Calculated properties

Cr₂Ni₃Pt₃ [Fmmm] by PBEsol+DMFT => maximum PM-phase persistent d-shell moment 3.345 μB, maximum equal-time d-shell moment 3.635 μB
CoPt₂Ni [C2/m] by PBEsol+DMFT => maximum PM-phase persistent d-shell moment 1.637 μB, maximum equal-time d-shell moment 1.917 μB, QP mass enhancement 3.742
Na₂Rh [Fm3̄m], at a pressure of 4 GPa by PBEsol+DMFT => maximum PM-phase persistent d-shell moment 0.482 μB, maximum equal-time d-shell moment 0.942 μB, QP mass enhancement 2.122
MgMoAu₂ [P4/mmm] by PBEsol+DMFT => maximum PM-phase persistent d-shell moment 0.232 μB, maximum equal-time d-shell moment 1.852 μB, QP mass enhancement 1.137
Pd3O8 [R-3], on the lattice of Ni3O8 by PBEsol+DMFT => maximum PM-phase persistent d-shell moment 0.306 μB, maximum equal-time d-shell moment 1.164 μB, QP mass enhancement 1.630
La₂RhGe [Amm2] by PBEsol+DMFT => maximum PM-phase persistent d-shell moment 0.044 μB, maximum equal-time d-shell moment 1.199 μB, QP mass enhancement 1.023
MoZn₇ [Fm3̄m] by PBEsol+DMFT => maximum PM-phase persistent d-shell moment 0.189 μB, maximum equal-time d-shell moment 1.737 μB, QP mass enhancement 1.111
TiS₂ [Pca2₁], fixed HfS₂ cell by PBEsol+DMFT => maximum PM-phase persistent d-shell moment 0.000 μB, maximum equal-time d-shell moment 1.455 μB
HfTaNiSi₃ [Amm2] by PBEsol+DMFT => maximum PM-phase persistent d-shell moment 0.066 μB, maximum equal-time d-shell moment 1.030 μB, QP mass enhancement 1.099
ilmenite LiNbO₃, ε_biax = +2% in the (112̄0) plane, all other strains zero by PBEsol+DMFT => maximum PM-phase persistent d-shell moment 0.000 μB, maximum equal-time d-shell moment 1.365 μB
YNiAl2 [P4/mmm] by PBEsol+DMFT => maximum PM-phase persistent d-shell moment 0.113 μB, maximum equal-time d-shell moment 1.039 μB, QP mass enhancement 1.183
Fe₂CoNi₅ [P2/m] by PBEsol+DMFT => maximum PM-phase persistent d-shell moment 2.395 μB, maximum equal-time d-shell moment 2.673 μB
V₂GeN [P6₃/mmc], fixed Ti₂GeN cell by PBEsol+DMFT => maximum PM-phase persistent d-shell moment 0.391 μB, maximum equal-time d-shell moment 1.893 μB, QP mass enhancement 1.438
HfRuNiAl [F-43m] by PBEsol+DMFT => maximum PM-phase persistent d-shell moment 0.112 μB, maximum equal-time d-shell moment 1.414 μB, QP mass enhancement 1.205
Cu₃AlS₄ [I4̄2m] by PBEsol+DMFT => maximum PM-phase persistent d-shell moment 0.037 μB, maximum equal-time d-shell moment 0.486 μB, QP mass enhancement 1.032
L12 Fe3Pt [Pm-3m] by PBEsol+DMFT => maximum PM-phase persistent d-shell moment 2.284 μB, maximum equal-time d-shell moment 2.645 μB
VMoP₂ [Pmc2₁], 2:2 superlattice by PBEsol+DMFT => maximum PM-phase persistent d-shell moment 0.171 μB, maximum equal-time d-shell moment 1.825 μB, QP mass enhancement 1.175
ordered Zr₀.₅Ti₀.₅GeTe [P4mm] by PBEsol+DMFT => maximum PM-phase persistent d-shell moment 0.113 μB, maximum equal-time d-shell moment 1.618 μB, QP mass enhancement 1.084
HfV₂N [P4/nmm] by PBEsol+DMFT => maximum PM-phase persistent d-shell moment 0.447 μB, maximum equal-time d-shell moment 1.936 μB, QP mass enhancement 1.345
ordered W₀.₅Mo₀.₅Pt [Pmm2] by PBEsol+DMFT => maximum PM-phase persistent d-shell moment 0.073 μB, maximum equal-time d-shell moment 1.738 μB, QP mass enhancement 1.043
HfRuP [P6̄2m] by PBEsol+DMFT => maximum PM-phase persistent d-shell moment 0.089 μB, maximum equal-time d-shell moment 1.468 μB, QP mass enhancement 1.077
CoCu₈ [I4/mmm], fixed CoNi₈ cell by PBEsol+DMFT => maximum PM-phase persistent d-shell moment 0.912 μB, maximum equal-time d-shell moment 1.540 μB, QP mass enhancement 2.026
Ti₆Ga₂O [Fm3̄m] by PBEsol+DMFT => maximum PM-phase persistent d-shell moment 0.129 μB, maximum equal-time d-shell moment 1.642 μB
D03 Fe₃Si, under uniaxial strain of -1.2% in the [110] direction by PBEsol+DMFT => maximum PM-phase persistent d-shell moment 2.349 μB, maximum equal-time d-shell moment 2.614 μB
Mg3Ni5PdSb3 [Imm2] by PBEsol+DMFT => maximum PM-phase persistent d-shell moment 0.042 μB, maximum equal-time d-shell moment 0.865 μB, QP mass enhancement 1.193
LaMoN₂ [P4/mmm] by PBEsol+DMFT => maximum PM-phase persistent d-shell moment 0.155 μB, maximum equal-time d-shell moment 1.735 μB, QP mass enhancement 1.148
hexagonal Mn3Ge [P63/mmc] by PBEsol+DMFT => maximum PM-phase persistent d-shell moment 3.087 μB, maximum equal-time d-shell moment 3.370 μB
ordered NiTe₀.₂₅S₀.₇₅ [Pm], under uniaxial strain of +0.75% in the [100] direction by PBEsol+DMFT => maximum PM-phase persistent d-shell moment 0.121 μB, maximum equal-time d-shell moment 1.087 μB, QP mass enhancement 1.331
CoNi₃Pd₂ [P2/m] by PBEsol+DMFT => maximum PM-phase persistent d-shell moment 1.642 μB, maximum equal-time d-shell moment 1.901 μB, QP mass enhancement 3.554
GdCo₂IrPt₂ [Imma] by PBEsol+DMFT => maximum PM-phase persistent d-shell moment 0.995 μB, maximum equal-time d-shell moment 1.677 μB, QP mass enhancement 2.120
NbAl7 [P2/m] by PBEsol+DMFT => maximum PM-phase persistent d-shell moment 0.143 μB, maximum equal-time d-shell moment 1.746 μB, QP mass enhancement 1.047
VPd₂Pt [P4/mmm] by PBEsol+DMFT => maximum PM-phase persistent d-shell moment 1.476 μB, maximum equal-time d-shell moment 2.297 μB, QP mass enhancement 2.285